Computed values

r2SCAN meta-GGA gives AlAs in F-43m (in compression along [111], other stresses relaxed) (remark: past the first instability in r2SCAN) a shortest Al-As distance (among the unstrained crystal's neighbours, at the highest stress) of 2.35 Å and a longest Al-As distance (among the unstrained crystal's neighbours, at the highest stress) of 2.47 Å.